Simulation summary

* Y2Sr2O2S3 (C2/m): r2SCAN (remark: doubtful) conduction-band effective mass 0.75 m₀
* Cd2Zn4NiRe (P4/mmm): r2SCAN reflectance at 589 nm 44.29 %, n(589 nm) 3.168, imaginary refractive index (589 nm) 2.318, n(193 nm) 1.202, imaginary refractive index (193 nm) 2.496